When BaAgSeF (P4/nmm, #129) is calculated with r2SCAN meta-GGA, the vibrational Helmholtz energy A<sub>vib</sub> at 50 K is 22 meV/atom, the vibrational Helmholtz energy A<sub>vib</sub> at 100 K is 16 meV/atom, the vibrational Helmholtz energy A<sub>vib</sub> at 200 K is -11 meV/atom, the vibrational Helmholtz energy A<sub>vib</sub> at 298 K is -49 meV/atom, the vibrational Helmholtz energy A<sub>vib</sub> at 600 K is -209 meV/atom and the vibrational Helmholtz energy A<sub>vib</sub> at 1000 K is -481 meV/atom. We ran r2SCAN meta-GGA on GdMoO<sub>4</sub>Br (P-1, #2) and found that its vibrational Helmholtz energy A<sub>vib</sub> at 50 K is 58 meV/atom, its vibrational Helmholtz energy A<sub>vib</sub> at 100 K is 55 meV/atom, its vibrational Helmholtz energy A<sub>vib</sub> at 200 K is 40 meV/atom, its vibrational Helmholtz energy A<sub>vib</sub> at 298 K is 16 meV/atom, its vibrational Helmholtz energy A<sub>vib</sub> at 600 K is -95 meV/atom and its vibrational Helmholtz energy A<sub>vib</sub> at 1000 K is -298 meV/atom. We ran r2SCAN meta-GGA on PdGaTeO6 (C2/c) and found that its vibrational Helmholtz energy A<sub>vib</sub> at 50 K is 73 meV/atom, its vibrational Helmholtz energy A<sub>vib</sub> at 100 K is 72 meV/atom, its vibrational Helmholtz energy A<sub>vib</sub> at 200 K is 65 meV/atom, its vibrational Helmholtz energy A<sub>vib</sub> at 298 K is 51 meV/atom, its vibrational Helmholtz energy A<sub>vib</sub> at 600 K is -26 meV/atom and its vibrational Helmholtz energy A<sub>vib</sub> at 1000 K is -184 meV/atom. We ran r2SCAN meta-GGA on HgAsO3 (P-31m) and found that its vibrational Helmholtz energy A<sub>vib</sub> at 50 K is 69 meV/atom, its vibrational Helmholtz energy A<sub>vib</sub> at 100 K is 66 meV/atom, its vibrational Helmholtz energy A<sub>vib</sub> at 200 K is 53 meV/atom, its vibrational Helmholtz energy A<sub>vib</sub> at 298 K is 33 meV/atom, its vibrational Helmholtz energy A<sub>vib</sub> at 600 K is -63 meV/atom and its vibrational Helmholtz energy A<sub>vib</sub> at 1000 K is -245 meV/atom. We ran r2SCAN+U on Cu2NiO2 (C2/c) and found that its vibrational Helmholtz energy A<sub>vib</sub> at 50 K is 55 meV/atom, its vibrational Helmholtz energy A<sub>vib</sub> at 100 K is 52 meV/atom, its vibrational Helmholtz energy A<sub>vib</sub> at 200 K is 37 meV/atom, its vibrational Helmholtz energy A<sub>vib</sub> at 298 K is 14 meV/atom, its vibrational Helmholtz energy A<sub>vib</sub> at 600 K is -94 meV/atom and its vibrational Helmholtz energy A<sub>vib</sub> at 1000 K is -294 meV/atom. We ran r2SCAN meta-GGA on Sr<sub>6</sub>GaRu<sub>2</sub>O<sub>12</sub> (C2/m, #12) and found that its vibrational Helmholtz energy A<sub>vib</sub> at 50 K is 53 meV/atom, its vibrational Helmholtz energy A<sub>vib</sub> at 100 K is 51 meV/atom, its vibrational Helmholtz energy A<sub>vib</sub> at 200 K is 39 meV/atom, its vibrational Helmholtz energy A<sub>vib</sub> at 298 K is 18 meV/atom, its vibrational Helmholtz energy A<sub>vib</sub> at 600 K is -83 meV/atom and its vibrational Helmholtz energy A<sub>vib</sub> at 1000 K is -275 meV/atom. We ran r2SCAN meta-GGA on B<sub>13</sub>C<sub>2</sub> (R-3m, #166) and found that its vibrational Helmholtz energy A<sub>vib</sub> at 50 K is 129 meV/atom, its vibrational Helmholtz energy A<sub>vib</sub> at 100 K is 129 meV/atom, its vibrational Helmholtz energy A<sub>vib</sub> at 200 K is 128 meV/atom, its vibrational Helmholtz energy A<sub>vib</sub> at 298 K is 123 meV/atom, its vibrational Helmholtz energy A<sub>vib</sub> at 600 K is 87 meV/atom and its vibrational Helmholtz energy A<sub>vib</sub> at 1000 K is -7 meV/atom. When BaCuSi<sub>2</sub>O<sub>6</sub> (I4<sub>1</sub>/acd, #142) is calculated with r2SCAN meta-GGA, the vibrational Helmholtz energy A<sub>vib</sub> at 50 K is 82 meV/atom, the vibrational Helmholtz energy A<sub>vib</sub> at 100 K is 80 meV/atom, the vibrational Helmholtz energy A<sub>vib</sub> at 200 K is 70 meV/atom, the vibrational Helmholtz energy A<sub>vib</sub> at 298 K is 54 meV/atom, the vibrational Helmholtz energy A<sub>vib</sub> at 600 K is -29 meV/atom and the vibrational Helmholtz energy A<sub>vib</sub> at 1000 K is -192 meV/atom. When PdPtF<sub>6</sub> (P2<sub>1</sub>/c, #14) is calculated with r2SCAN meta-GGA, the vibrational Helmholtz energy A<sub>vib</sub> at 50 K is 54 meV/atom, the vibrational Helmholtz energy A<sub>vib</sub> at 100 K is 51 meV/atom, the vibrational Helmholtz energy A<sub>vib</sub> at 200 K is 38 meV/atom, the vibrational Helmholtz energy A<sub>vib</sub> at 298 K is 17 meV/atom, the vibrational Helmholtz energy A<sub>vib</sub> at 600 K is -87 meV/atom and the vibrational Helmholtz energy A<sub>vib</sub> at 1000 K is -282 meV/atom. We ran r2SCAN meta-GGA on YSiBO<sub>5</sub> (P3<sub>1</sub>, #144) and found that its vibrational Helmholtz energy A<sub>vib</sub> at 50 K is 100 meV/atom, its vibrational Helmholtz energy A<sub>vib</sub> at 100 K is 99 meV/atom, its vibrational Helmholtz energy A<sub>vib</sub> at 200 K is 93 meV/atom, its vibrational Helmholtz energy A<sub>vib</sub> at 298 K is 82 meV/atom, its vibrational Helmholtz energy A<sub>vib</sub> at 600 K is 17 meV/atom and its vibrational Helmholtz energy A<sub>vib</sub> at 1000 K is -118 meV/atom. We ran r2SCAN meta-GGA on orthorhombic BaH<sub>2</sub> and found that its vibrational Helmholtz energy A<sub>vib</sub> at 50 K is 93 meV/atom, its vibrational Helmholtz energy A<sub>vib</sub> at 100 K is 90 meV/atom, its vibrational Helmholtz energy A<sub>vib</sub> at 200 K is 78 meV/atom, its vibrational Helmholtz energy A<sub>vib</sub> at 298 K is 61 meV/atom, its vibrational Helmholtz energy A<sub>vib</sub> at 600 K is -21 meV/atom and its vibrational Helmholtz energy A<sub>vib</sub> at 1000 K is -180 meV/atom. We ran r2SCAN+rVV10 on C8H18BrLiN2O4 (Fdd2) and found that its vibrational Helmholtz energy A<sub>vib</sub> at 50 K is 225 meV/atom, its vibrational Helmholtz energy A<sub>vib</sub> at 100 K is 223 meV/atom, its vibrational Helmholtz energy A<sub>vib</sub> at 200 K is 217 meV/atom, its vibrational Helmholtz energy A<sub>vib</sub> at 298 K is 207 meV/atom, its vibrational Helmholtz energy A<sub>vib</sub> at 600 K is 159 meV/atom and its vibrational Helmholtz energy A<sub>vib</sub> at 1000 K is 60 meV/atom. We ran r2SCAN meta-GGA on BaNdGaO<sub>4</sub> (P2<sub>1</sub>2<sub>1</sub>2<sub>1</sub>, #19) and found that its vibrational Helmholtz energy A<sub>vib</sub> at 50 K is 53 meV/atom, its vibrational Helmholtz energy A<sub>vib</sub> at 100 K is 51 meV/atom, its vibrational Helmholtz energy A<sub>vib</sub> at 200 K is 38 meV/atom, its vibrational Helmholtz energy A<sub>vib</sub> at 298 K is 17 meV/atom, its vibrational Helmholtz energy A<sub>vib</sub> at 600 K is -88 meV/atom and its vibrational Helmholtz energy A<sub>vib</sub> at 1000 K is -283 meV/atom. When diopside (CaMgSi2O6) (C2/c) is calculated with r2SCAN meta-GGA, the vibrational Helmholtz energy A<sub>vib</sub> at 50 K is 89 meV/atom, the vibrational Helmholtz energy A<sub>vib</sub> at 100 K is 89 meV/atom, the vibrational Helmholtz energy A<sub>vib</sub> at 200 K is 83 meV/atom, the vibrational Helmholtz energy A<sub>vib</sub> at 298 K is 71 meV/atom, the vibrational Helmholtz energy A<sub>vib</sub> at 600 K is 4 meV/atom and the vibrational Helmholtz energy A<sub>vib</sub> at 1000 K is -137 meV/atom. When modderite (CoAs) is calculated with r2SCAN meta-GGA, the vibrational Helmholtz energy A<sub>vib</sub> at 50 K is 36 meV/atom, the vibrational Helmholtz energy A<sub>vib</sub> at 100 K is 34 meV/atom, the vibrational Helmholtz energy A<sub>vib</sub> at 200 K is 19 meV/atom, the vibrational Helmholtz energy A<sub>vib</sub> at 298 K is -6 meV/atom, the vibrational Helmholtz energy A<sub>vib</sub> at 600 K is -125 meV/atom and the vibrational Helmholtz energy A<sub>vib</sub> at 1000 K is -342 meV/atom. When ZnPt<sub>3</sub>O<sub>6</sub> (Cmmm, #65) is calculated with r2SCAN meta-GGA, the vibrational Helmholtz energy A<sub>vib</sub> at 50 K is 72 meV/atom, the vibrational Helmholtz energy A<sub>vib</sub> at 100 K is 71 meV/atom, the vibrational Helmholtz energy A<sub>vib</sub> at 200 K is 62 meV/atom, the vibrational Helmholtz energy A<sub>vib</sub> at 298 K is 46 meV/atom, the vibrational Helmholtz energy A<sub>vib</sub> at 600 K is -37 meV/atom and the vibrational Helmholtz energy A<sub>vib</sub> at 1000 K is -201 meV/atom. We ran r2SCAN+rVV10 on LaAgSb<sub>2</sub> (P4/nmm, #129) and found that its vibrational Helmholtz energy A<sub>vib</sub> at 50 K is 18 meV/atom, its vibrational Helmholtz energy A<sub>vib</sub> at 100 K is 11 meV/atom, its vibrational Helmholtz energy A<sub>vib</sub> at 200 K is -18 meV/atom, its vibrational Helmholtz energy A<sub>vib</sub> at 298 K is -58 meV/atom, its vibrational Helmholtz energy A<sub>vib</sub> at 600 K is -227 meV/atom and its vibrational Helmholtz energy A<sub>vib</sub> at 1000 K is -512 meV/atom. We ran r2SCAN meta-GGA on EuPtGe<sub>3</sub> (I4mm, #107) and found that its vibrational Helmholtz energy A<sub>vib</sub> at 50 K is 23 meV/atom, its vibrational Helmholtz energy A<sub>vib</sub> at 100 K is 18 meV/atom, its vibrational Helmholtz energy A<sub>vib</sub> at 200 K is -7 meV/atom, its vibrational Helmholtz energy A<sub>vib</sub> at 298 K is -43 meV/atom, its vibrational Helmholtz energy A<sub>vib</sub> at 600 K is -197 meV/atom and its vibrational Helmholtz energy A<sub>vib</sub> at 1000 K is -460 meV/atom. When Sr<sub>6</sub>TeSe<sub>5</sub> (C2/m, #12) is calculated with r2SCAN+rVV10, the vibrational Helmholtz energy A<sub>vib</sub> at 50 K is 21 meV/atom, the vibrational Helmholtz energy A<sub>vib</sub> at 100 K is 15 meV/atom, the vibrational Helmholtz energy A<sub>vib</sub> at 200 K is -11 meV/atom, the vibrational Helmholtz energy A<sub>vib</sub> at 298 K is -48 meV/atom, the vibrational Helmholtz energy A<sub>vib</sub> at 600 K is -207 meV/atom and the vibrational Helmholtz energy A<sub>vib</sub> at 1000 K is -477 meV/atom. When Ni<sub>5</sub>(SeO<sub>3</sub>)<sub>4</sub>Br<sub>2</sub> (P-1, #2) is calculated with r2SCAN+U, the vibrational Helmholtz energy A<sub>vib</sub> at 50 K is 62 meV/atom, the vibrational Helmholtz energy A<sub>vib</sub> at 100 K is 60 meV/atom, the vibrational Helmholtz energy A<sub>vib</sub> at 200 K is 48 meV/atom, the vibrational Helmholtz energy A<sub>vib</sub> at 298 K is 29 meV/atom, the vibrational Helmholtz energy A<sub>vib</sub> at 600 K is -68 meV/atom and the vibrational Helmholtz energy A<sub>vib</sub> at 1000 K is -252 meV/atom. We ran r2SCAN+U on NaMnCrF<sub>6</sub> (P321, #150) and found that its vibrational Helmholtz energy A<sub>vib</sub> at 50 K is 52 meV/atom, its vibrational Helmholtz energy A<sub>vib</sub> at 100 K is 50 meV/atom, its vibrational Helmholtz energy A<sub>vib</sub> at 200 K is 38 meV/atom, its vibrational Helmholtz energy A<sub>vib</sub> at 298 K is 18 meV/atom, its vibrational Helmholtz energy A<sub>vib</sub> at 600 K is -83 meV/atom and its vibrational Helmholtz energy A<sub>vib</sub> at 1000 K is -274 meV/atom. When Cs<sub>2</sub>PdSb<sub>2</sub> (Cmcm, #63) is calculated with r2SCAN+rVV10, the vibrational Helmholtz energy A<sub>vib</sub> at 50 K is 12 meV/atom, the vibrational Helmholtz energy A<sub>vib</sub> at 100 K is 1 meV/atom, the vibrational Helmholtz energy A<sub>vib</sub> at 200 K is -36 meV/atom, the vibrational Helmholtz energy A<sub>vib</sub> at 298 K is -86 meV/atom, the vibrational Helmholtz energy A<sub>vib</sub> at 600 K is -282 meV/atom and the vibrational Helmholtz energy A<sub>vib</sub> at 1000 K is -602 meV/atom. When trirutile MgTa<sub>2</sub>O<sub>6</sub> is calculated with r2SCAN meta-GGA, the vibrational Helmholtz energy A<sub>vib</sub> at 50 K is 70 meV/atom, the vibrational Helmholtz energy A<sub>vib</sub> at 100 K is 69 meV/atom, the vibrational Helmholtz energy A<sub>vib</sub> at 200 K is 60 meV/atom, the vibrational Helmholtz energy A<sub>vib</sub> at 298 K is 45 meV/atom, the vibrational Helmholtz energy A<sub>vib</sub> at 600 K is -38 meV/atom and the vibrational Helmholtz energy A<sub>vib</sub> at 1000 K is -202 meV/atom. When Si<sub>2</sub>SeS<sub>3</sub> (Cm, #8) is calculated with r2SCAN+rVV10, the vibrational Helmholtz energy A<sub>vib</sub> at 50 K is 52 meV/atom, the vibrational Helmholtz energy A<sub>vib</sub> at 100 K is 48 meV/atom, the vibrational Helmholtz energy A<sub>vib</sub> at 200 K is 32 meV/atom, the vibrational Helmholtz energy A<sub>vib</sub> at 298 K is 8 meV/atom, the vibrational Helmholtz energy A<sub>vib</sub> at 600 K is -105 meV/atom and the vibrational Helmholtz energy A<sub>vib</sub> at 1000 K is -312 meV/atom. We ran r2SCAN+U on TiGeMoO<sub>6</sub> (P-31c, #163) and found that its vibrational Helmholtz energy A<sub>vib</sub> at 50 K is 73 meV/atom, its vibrational Helmholtz energy A<sub>vib</sub> at 100 K is 72 meV/atom, its vibrational Helmholtz energy A<sub>vib</sub> at 200 K is 66 meV/atom, its vibrational Helmholtz energy A<sub>vib</sub> at 298 K is 53 meV/atom, its vibrational Helmholtz energy A<sub>vib</sub> at 600 K is -21 meV/atom and its vibrational Helmholtz energy A<sub>vib</sub> at 1000 K is -175 meV/atom. We ran r2SCAN meta-GGA on Pd<sub>3</sub>S<sub>2</sub> (R32, #155) and found that its vibrational Helmholtz energy A<sub>vib</sub> at 50 K is 32 meV/atom, its vibrational Helmholtz energy A<sub>vib</sub> at 100 K is 29 meV/atom, its vibrational Helmholtz energy A<sub>vib</sub> at 200 K is 10 meV/atom, its vibrational Helmholtz energy A<sub>vib</sub> at 298 K is -19 meV/atom, its vibrational Helmholtz energy A<sub>vib</sub> at 600 K is -150 meV/atom and its vibrational Helmholtz energy A<sub>vib</sub> at 1000 K is -384 meV/atom. We ran r2SCAN meta-GGA on SmCrS<sub>3</sub> (Pnma, #62) and found that its vibrational Helmholtz energy A<sub>vib</sub> at 50 K is 41 meV/atom, its vibrational Helmholtz energy A<sub>vib</sub> at 100 K is 38 meV/atom, its vibrational Helmholtz energy A<sub>vib</sub> at 200 K is 24 meV/atom, its vibrational Helmholtz energy A<sub>vib</sub> at 298 K is 1 meV/atom, its vibrational Helmholtz energy A<sub>vib</sub> at 600 K is -113 meV/atom and its vibrational Helmholtz energy A<sub>vib</sub> at 1000 K is -323 meV/atom. We ran r2SCAN+U on Mg2FeIrO6 (R3) and found that its vibrational Helmholtz energy A<sub>vib</sub> at 50 K is 70 meV/atom, its vibrational Helmholtz energy A<sub>vib</sub> at 100 K is 69 meV/atom, its vibrational Helmholtz energy A<sub>vib</sub> at 200 K is 62 meV/atom, its vibrational Helmholtz energy A<sub>vib</sub> at 298 K is 49 meV/atom, its vibrational Helmholtz energy A<sub>vib</sub> at 600 K is -28 meV/atom and its vibrational Helmholtz energy A<sub>vib</sub> at 1000 K is -185 meV/atom. When NaGe<sub>2</sub>N<sub>3</sub> (Cmc2<sub>1</sub>, #36) is calculated with r2SCAN meta-GGA, the vibrational Helmholtz energy A<sub>vib</sub> at 50 K is 78 meV/atom, the vibrational Helmholtz energy A<sub>vib</sub> at 100 K is 77 meV/atom, the vibrational Helmholtz energy A<sub>vib</sub> at 200 K is 69 meV/atom, the vibrational Helmholtz energy A<sub>vib</sub> at 298 K is 55 meV/atom, the vibrational Helmholtz energy A<sub>vib</sub> at 600 K is -22 meV/atom and the vibrational Helmholtz energy A<sub>vib</sub> at 1000 K is -177 meV/atom. We ran r2SCAN meta-GGA on RhNbO<sub>4</sub> (I4<sub>1</sub>md, #109) and found that its vibrational Helmholtz energy A<sub>vib</sub> at 50 K is 73 meV/atom, its vibrational Helmholtz energy A<sub>vib</sub> at 100 K is 72 meV/atom, its vibrational Helmholtz energy A<sub>vib</sub> at 200 K is 65 meV/atom, its vibrational Helmholtz energy A<sub>vib</sub> at 298 K is 51 meV/atom, its vibrational Helmholtz energy A<sub>vib</sub> at 600 K is -27 meV/atom and its vibrational Helmholtz energy A<sub>vib</sub> at 1000 K is -185 meV/atom. We ran r2SCAN+U on PdCr2O6 (Pnnm) and found that its vibrational Helmholtz energy A<sub>vib</sub> at 50 K is 78 meV/atom, its vibrational Helmholtz energy A<sub>vib</sub> at 100 K is 78 meV/atom, its vibrational Helmholtz energy A<sub>vib</sub> at 200 K is 72 meV/atom, its vibrational Helmholtz energy A<sub>vib</sub> at 298 K is 61 meV/atom, its vibrational Helmholtz energy A<sub>vib</sub> at 600 K is -7 meV/atom and its vibrational Helmholtz energy A<sub>vib</sub> at 1000 K is -152 meV/atom. When η-Mn<sub>3</sub>N<sub>2</sub> (I4/mmm, #139) is calculated with r2SCAN meta-GGA, the vibrational Helmholtz energy A<sub>vib</sub> at 50 K is 58 meV/atom, the vibrational Helmholtz energy A<sub>vib</sub> at 100 K is 57 meV/atom, the vibrational Helmholtz energy A<sub>vib</sub> at 200 K is 47 meV/atom, the vibrational Helmholtz energy A<sub>vib</sub> at 298 K is 30 meV/atom, the vibrational Helmholtz energy A<sub>vib</sub> at 600 K is -62 meV/atom and the vibrational Helmholtz energy A<sub>vib</sub> at 1000 K is -240 meV/atom.